First-principles data

* the first intermediate in the aqueous cleavage of the Si-N bond of Si(OH)3-NHSi(OH)3 (a cluster model of silicon nitride) by HF2⁻ with NH4⁺, 3 further explicit waters, etchant at 1 mol/L, its parts already together, associative path; at this point: adduct: B3LYP-D4/C-PCM Si-N bond distance (bond to the leaving group) 1.737 Å, interatomic distance between Si and F in the new bond 1.732 Å, ∠(new bond, bond to LG) 92 deg
* exit-channel complex of the protolysis Pt(NH₂)₂F₄(g) + NH₃(g) → Pt(NH₂)₃F₃(g) + HF(g), singlet spin state: ωB97M-V//ωB97X-D3(BJ) (remark: not checked against measurements; spin-contaminated; a species has a lower, rearranged form) 298 K enthalpy referenced to the isolated reactants -82.2 kJ/mol
* amorphous In-Ga oxide (In:Ga = 1:2), In atom (bonded to 7 O at 2.08 to 2.62 Å), defect-free, quenched sample 7: LAK on r²SCAN geometries (remark: such values missed their lab check, which had only other elements; a learned potential made the glass) ¹¹⁵In quadrupole coupling C_Q (eQV_zz/h) -261 MHz
* α-cristobalite SiO₂(101) with 4.9 Q³ silanols/nm², C atom (in a molecule with no bond to the surface; bonded to H, 2 C and Ir; C-C 1.43 Å, C-Ir 2.27 Å; one of 4 alike) of intact adsorbed (1,5-cyclooctadiene)(ethylcyclopentadienyl)iridium, θ = 0.61 nm⁻²: HSE06 ΔSCF on r²SCAN+rVV10 geometries (remark: not checked against measurements) core-level C 1s binding-energy shift (relative to C bonded to H, 2 C and Ir in gaseous Ir(EtCp)(cod), a mean over 4 such atoms) 0.15 eV
* Si2N2O (space group Cmc21), Al on Si's site next to O on N's site, charge -1, spin 1/2, about C1 symmetry, nucleus: Al with 2 O at 1.71 to 1.74 Å and 2 N at 1.83 to 1.84 Å, part of the defect, 3.65 Å from the atom with the most spin: DFT-HSE06 (remark: this charge is never the stable one) local spin population from Voronoi analysis 0.000 electrons
* (111) face of bare nickel, ordered monolayer of the phosphonic acid C2H7O3P (R-PO(OH)2 → RPO3H* + ½ H2, R = ethyl), Γ = 4.81 molecules nm⁻², 1/cell: r²SCAN+rVV10 on rev-vdW-DF2 geometries (remark: not checked against measurements; uncertain by about 0.2 μB) change in the ferromagnetic slab's spin magnetic moment on monolayer formation 0.1 μB per molecule
* HCHO on the Al/Ru-terminated (110) surface of RuAl: optB88-vdW//rev-vdW-DF2 (remark: the same calculation in rev-vdW-DF2 missed its lab check on binding energies) harmonic ΔG_ads at 200 °C, 10 Pa -0.37 eV, harmonic ΔG_ads at 300 °C, 10 Pa -0.10 eV, harmonic ΔG_ads at 400 °C, 10 Pa 0.16 eV
* diamond cubic Si (space group Fd-3m), Al on Si's site next to Se on Si's site, charge 0, spin 1/2, about C3v symmetry, nucleus: Si with 4 Si at 2.36 Å, 3.86 Å from the atom with the most spin, mean of 3 alike: r²SCAN on HSE06 geometries (remark: probably depends on the cell's size; the isotropic part lacks core polarization) ²⁹Si isotropic hyperfine coupling constant -12.2 MHz, ²⁹Si anisotropic hyperfine parameter b (with A∥ = a + 2b) -0.77 MHz
* adsorbed Ag monomer on Ge(100)-(2×1) with one H at each end of every surface dimer: DFT-PBEsol (remark: the same calculation in r2SCAN+rVV10 missed its lab check on metal adatoms; it lies within the top layers, so is no ordinary adatom) ΔE_ads from the free atom (negative = exothermic) -1.450 eV
* Sb-doped 2H-MoSe₂ (P63/mmc) with 1% of Se sites substituted (3.2×10²⁰ cm⁻³), layered bulk, neutral dopants in a periodic supercell, undoped r2SCAN+rVV10 lattice parameters, without SOC: r²SCAN on r²SCAN+rVV10 geometries (remark: the same calculation in HSE06 missed its lab check) computed Δ(EC − EV) of the pristine host with the same density p of jellium-compensated holes 0.004 eV, optical mass of the pristine host at the same hole density with compensating jellium 0.963 m0, unscreened Drude plasma frequency of the pure host with equivalent jellium-compensated hole doping 0.680 eV
* OH-covered wurtzite ZnO(0001) with 5.6 bridging OH groups per nm², reaction O-ZnMe* + H2O → O-Zn(OH)* + CH4 (co-reactant's ligand exchange; following O-H* + ZnMe2 → O-ZnMe* + CH4; the grafted Zn is bonded to one O and one OH of the surface), 1.08 nm² simulation cell: transition-state theory on RPBE//r²SCAN+rVV10 (remark: r2SCAN+rVV10 missed its lab check on barriers; a lower path may exist; the barrier may be largely the molecule's release from another site; the polar slab has an unscreened field) log10(rate/s⁻¹) per free site from the gas at 1 Torr, 200 °C -7.2, log10(rate/s⁻¹) per free site from the gas at 1 Torr, 300 °C -5.8, log10(rate/s⁻¹) per free site from the gas at 1 Torr, 400 °C -4.7, common logarithm of the rate constant in s⁻¹ for the adsorbed reactant to cross the barrier at 100 °C -4.9, common logarithm of the rate constant in s⁻¹ for the adsorbed reactant to cross the barrier at 200 °C -1.2, common logarithm of the rate constant in s⁻¹ for the adsorbed reactant to cross the barrier at 300 °C 1.3
* quartz-type germanium oxide, Y_Ge, charge +2, spin 3/2, about C1 symmetry, nucleus: Ge with 4 O at 1.74 to 1.79 Å, 1.79 Å from the atom with the most spin: DFT-HSE06 (remark: a lower, rearranged state exists; a state with opposed spins is lower; the ground state is unsure) local spin population from Voronoi analysis -0.008 electrons, spin-up minus spin-down s occupation in the atom's PAW sphere -0.008 electrons, p-orbital spin population in the atom's PAW sphere -0.015 electrons, d-projected spin magnetization within the atom's PAW sphere 0.007 electrons
* sapphire (aluminium oxide), Na_Al, μ_tot(q = 0) = 2 μB, μ_tot(q = -1) = 1 μB: HISS (remark: such values missed their lab check) vertical emission energy for radiative electron capture at charge state 0 6.14 eV, vertical optical transition energy for electron ionization at q = -1 9.29 eV, vertical emission energy for radiative hole capture at charge state -1 0.15 eV, optical ionization energy (vertical) for hole detrapping from charge 0 3.30 eV
* gas-phase dissociation PMe2(SiMe3) → PMe(SiMe3) + CH3: PBE0-D3(BJ)//ωB97X-D3(BJ) (remark: not checked against measurements) D_0 2.97 eV
* amorphous Al₂O₃ on an amorphous InGaZnO₄ substrate, Al atom (bonded to 4 O at 1.70 to 1.84 Å; 3.0 Å from the defect's centre; 1.9 Å into the amorphous Al2O3 from the interface) at an O vacancy with added S (charge +2; 0.7 Å into the amorphous InGaZnO4 from the interface) in a stack: PBEsol ΔSCF on HSE06 geometries (remark: atoms' shifts narrowly missed their lab check; one small model of the interface; includes a wider rearrangement of the stack; atoms move off their sites; the frozen core made Al's shifts 12% off in test molecules) XPS binding-energy shift of Al 2p from the same atom's defect-free value 0.45 eV, initial-state contribution to the Al 2p core-level shift relative to the same atom without the defect 0.51 eV, final-state contribution to the Al 2p core-level shift relative to the same atom without the defect -0.06 eV
* N diffusion along the coincidence interface of Mo(110) with β-Si3N4(0001), matched at 15:2 surface cells, rotated by 19.5°, Si3N4 strained by 3.6% and 1.5%: DFT-PBEsol (remark: the same calculation in r2SCAN missed its lab check; an idealized interface) diffusion activation energy along [1̄11], including any defect formation 2.70 eV, diffusion activation energy along [11̄2], including any defect formation 2.31 eV, minimum activation energy over directions, referenced to bulk diffusion 1.51 eV, lowest grain-boundary diffusion activation energy relative to bulk, including the segregation energy -0.43 eV
* P-doped amorphous SiO2 (PSG) with eight Si atoms for every P atom (simulation cell Si₃₂P₄O₇₄), reaction Si-O + H2S → Si-SH + H-O of one molecule with one Si-O bond, TS structure for a 1.61 Å scissile bond chosen as representative, where the attacked silicon has 4 O ligands and the leaving oxygen binds 2 Si at 158° to the bond: r²SCAN+rVV10 (remark: the glass is a bond-switching model) net Bader charge of the silicon atom under attack 3.15 e, leaving O Bader charge -1.50 e, Bader effective charge of the S atom originating from the molecule -0.53 e, Bader charge on the transferred H atom 0.56 e
* Co_5 on TiN(111) capped by a full O layer in the would-be N positions, one third of it H-covered, no chemical reaction with the support: r²SCAN+rVV10 (remark: this method missed its lab check; a larger cell may hold a lower, longer shape; rests on an intact structure that is metastable against reacting with the surface; an idealized termination; the flat form isn't level) flat-lying to heaped or upright conversion energy -0.07 eV
* nickel monosilicide (NiSi) (space group Pnma), vacancy-mediated iridium diffusion, Ir_Si + V_Si start, lowest-energy pair with Ir on the Ni site, axes b < a < c, rich limits from the elemental phases or spontaneous vacancy formation, competing phases ignored: PBEsol on r²SCAN geometries (remark: the same calculation in r2SCAN missed its lab check; diffusion in real samples may be far faster) activation energy of diffusion with equilibrium vacancies, Ni-rich 1.57 eV, activation energy of diffusion with equilibrium vacancies, Si-rich 2.76 eV
* cubic-derived (Fm-3m) ZrO₂ (111) film with 5 layers of metal ions and vacuum on both sides, each face losing 2 O per 45 Å² and gaining 2 F for every O lost: r²SCAN+rVV10 (remark: not checked against measurements; the film left that phase as it relaxed, and what it became depends on the search) average cation–F bond length for surface F coordinated to 1 cation 1.89 Å, average Bader charge q(F) at surface sites with 1 nearest-neighbour cation -0.66 e, average bond length of 3-fold coordinated surface F 2.32 Å, average net atomic charge (Bader) of surface fluorine with 3 cation neighbors -0.78 e, average bond length of 3-fold coordinated surface O 2.12 Å, average net atomic charge (Bader) of surface oxygen with 3 cation neighbors -1.31 e
* 4H-SiC(0001) slab with one OH adsorbed on every first-layer Si atom, band of the bend of OH bonded to Si (mixed with the Si-O stretch of OH bonded to Si; the lower in wavenumber of 2 such; one mode per cell) at the reacting site after the step O-H* + SiMe3(NMe2) → O-SiMe3* + HNMe2, slab model with a cell area of 1.0 nm²: rev-vdW-DF2 (remark: an idealized termination; the product may have lower forms) harmonic frequency 909 cm-1
* isolated neutral Os–Hg diatomic system, most stable electronic state found within the spin-unrestricted approach: scalar-relativistic LDA (remark: unlike r2SCAN's) number of spin-up minus spin-down electrons with the atoms 0.8 Å apart 0.00, number of spin-up minus spin-down electrons with the atoms 2 Å apart 2, number of spin-up minus spin-down electrons with the atoms 2.2 Å apart 2
* layer-ordered wurtzite AlN with dopants filling adjoining basal planes in succession (Mg on 12.5% and Zr on 12.5% of all cation sites), zero stress, Al₃₆Mg₆Zr₆N₄₈ supercell, lowest-energy unconstrained polarization switching path found for 48 formula units: r²SCAN+rVV10 (remark: not checked against measurements) transition-state energy for polarization switching, relative to the initial polar state 70.9 meV per formula unit
* silicon-rich hydrogenated amorphous silicon nitride (SiN:H) with 13% H (modelled as Si52N56H16), reaction Si-H + NH3 → Si-NH2 + H2 of one molecule with one Si-H bond, at one 1.49 Å bond picked for a low product, with the attacked Si bonded to 1 H, 2 N and 1 Si, and the leaving H to 1 Si: r²SCAN+rVV10 (remark: this method missed its lab check on reaction energies; the glass is a bond-switching model) energy of reaction (referenced to the free gas and pristine glass, with the byproduct desorbed to the gas phase, negative when favorable) -0.86 eV
* the aqueous cleavage of the Ge-Ge bond of GeH(GeH3)2-GeH3 (a cluster model of germanium) by F⁻ with NH4⁺, 3 further explicit waters, etchant at 1 mol/L, its parts already together, direct path with no adduct: ωB97M-V/C-PCM//B3LYP-D4 (remark: this method missed its lab check; no saddle was found, so a constrained structure stands in for it; in ωB97M-V/SMD it lies below a neighboring minimum, so is no barrier from that side) Gibbs free energy of the first transition state (Ge-F bond formation and Ge-Ge bond cleavage) relative to the separated reactants at 25 °C 151.0 kJ/mol
* Ni3Al (space group Pm-3m), P trapped at a vacancy of Al, P next to 12 Ni: DFT-r2SCAN (remark: run without spin, though r2SCAN would give the crystal moments) P LVM energy (lowest of 3 modes, fixed host) 19 meV, P vibrational energy ħω (middle of three modes, frozen host lattice) 19 meV, highest P vibrational frequency ħω in the rigid-lattice approximation 19 meV
* (001)-oriented polar orthorhombic Hf₀.₅Zr₀.₅O₂ (space group Pca2_1) between short-circuited titanium-terminated TiN(111) electrodes, 8 cation planes thick, ordered alloy, rock-salt TiN strained to fit the film, single domain, polarization counted from cubic fluorite, with Ga in place of all the outermost cations and 1/2 O removed for each outermost cation at its top interface, polarized away from the top interface: spin-polarized r²SCAN+rVV10 on geometries relaxed without spin (remark: the same calculation in HSE06 missed its lab check; an interface reacted; the film became distorted at an interface) n-type SBH (polarization away from the interface) 2.14 eV, electron barrier Φe at the interface with positive bound polarization charge 0.37 eV, hole injection barrier at the electrode from which the polarization points away 2.49 eV, Schottky barrier for holes ΦBp (P toward the contact) 4.27 eV
* gaseous MgCpPh, name: (cyclopentadienyl)(phenyl)magnesium: ωB97M-V without VV10//ωB97X-D3(BJ) net dipole moment 1.39 D
* Si₀.₅Ge₀.₅(100)-(2×1):H (one H per dimer atom), etch step H(g) → H (on the site's neighbour Ge), with the surface's Ge-Ge parted (the first reaction of H• near the Ge-Ge back bond of (*Ge)(*Si)GeH2; once the site has reacted with 1 H2), near the site: one Ge that starts bonded to Si at 2.39, Ge at 2.43, Ge at 2.44 and Ge at 2.45 Å, 1.22 nm² cell: HSE06-D3(BJ)//r²SCAN+rVV10 (remark: not checked against measurements; one random arrangement of the alloy) product energy minus the sum of the isolated reactant energies -0.77 eV
* an extra He atom in amorphous Ti35Si22N43, in one cell, at the highest saddle of the easiest endless path, with nearby atoms Ti 1.93, Ti 2.21, N 2.25 Å away: DFT-r2SCAN (remark: a learned potential made the glass) atoms-in-molecules (AIM) net charge on the He atom -0.12 e, approximate volume change per added He atom 6.0 Å^3, largest displacement magnitude among host atoms (on Si) 0.74 Å
* amorphous InZnO_x (In/Zn = 1/2), O atom (neighbours Zn at 1.99 Å (which has 4 O), Zn at 2.09 Å (4 O), In at 2.10 Å (5 O), In at 2.25 Å (6 O); 1.68 Å from the defect) at an O vacancy (charge +2; the missing O was bonded to 2 In and 2 Zn; nearest metals Zn at 1.9 Å, In at 1.9 Å, Zn at 2.0 Å, In at 2.5 Å and Zn at 3.0 Å), 1 eV broadening, energies calibrated against the measured ZnO peak: r²SCAN with a full core hole (remark: not checked against measurements; a learned potential made the glass) O K-edge absorption cross section at the 1st of 5 peaks 0.90 Mb, X-ray absorption cross-section σ at the 2nd of 5 O K-edge peaks 0.88 Mb, photoabsorption cross-section σ at the 3rd of 5 O K-edge peaks 0.70 Mb, cross section at the 4th of 5 maxima in the O K-edge XANES 0.50 Mb, cross section at the 5th of 5 maxima in the O K-edge XANES 0.45 Mb
* gas-phase protolysis MoO2(acac)2 + N2H4 → MoO2(NH2NH)(acac) + Hacac, Hacac: acetylacetone (enol), acac: acetylacetonate: ωB97X-D3(BJ) r_Mo–N (new bond in product 1) 2.00 Å, Mayer bond order of the first product's new molybdenum–nitrogen bond 1.31, Hirshfeld partial charge on the Mo atom of the first product 0.89 e, new H–O bond length in the second product 1.01 Å, second-product Mayer bond order for the newly created H–O bond 0.86